Simulation summary

compound	space group	case	theory	remark	formation energy [eV]
Hf5ZrRu6	Cmmm	point defect Ru_Hf^{0} (site 2 of 3), 36-site supercell, all Δμ = 0 relative to the elemental phases	r2SCAN	-	3.3
Mg2Pd3Sb	P-3m1	point defect Pd_Mg^{0} (site 1 of 3), 36-site supercell, all Δμ = 0 relative to the elemental phases	PBEsol	-	0.9
TiAu2Zn2	Cmcm	neutral Ti-on-Au antisite (next to 2 Au, 2 Ti and 8 Zn), 30-atom cell, from the pure elements	MACE-MPA-0 (machine-learned potential)	doubtful: it relaxed to a cell whose proportions differ from the given one's by over 8%	0.5
Zr2Ta3WC6	P-3m1	point defect O_i^{0}, 36-site supercell, all Δμ = 0 relative to the elemental phases	BEEF-vdW	doubtful: it includes the strain energy of another functional's geometry	1.6
ScSbSe2Te	-	point defect V_Te^{0} (next to 3 Sb) in a sheet, 30-site supercell, all Δμ = 0 relative to the elemental phases	r²SCAN+rVV10	doubtful: it includes the strain energy of another functional's geometry	1.6
K3Ta2FeO9	P-3m1	point defect V_O^{0} (next to 1 Fe and 1 Ta), 30-site supercell, all Δμ = 0 relative to the elemental phases	r²SCAN+rVV10	doubtful: it includes the strain energy of another functional's geometry	1.2
YGaSe2	R-3m	point defect Se_Ga^{0}, 28-site supercell, all Δμ = 0 relative to the elemental phases	HSE06	doubtful: it includes the strain energy of another functional's geometry	2.8
Rb4TlF5	I4	point defect V_F^{0} (6-fold site), 40-site supercell, all Δμ = 0 relative to the elemental phases	WC	doubtful: it includes the strain energy of another functional's geometry	5.7
MgNiP2O7	C2	point defect V_O^{0} (site 3 of 4), 33-site supercell, all Δμ = 0 relative to the elemental phases	HSE06	doubtful: it includes the strain energy of another functional's geometry	4.5
HfPd8Al2	Immm	point defect Hf_i^{0}, 33-site supercell, all Δμ = 0 relative to the elemental phases	PBEsol	-	-1.6
Sc3Cu2Ga9	Immm	point defect V_Cu^{0}, 42-site supercell, all Δμ = 0 relative to the elemental phases	PBEsol	-	0.6
In6AlSb7	I-4m2	point defect V_Sb^{0} (site 1 of 4), 28-site supercell, all Δμ = 0 relative to the elemental phases	PET-OMat-S (machine-learned potential)	-	1.8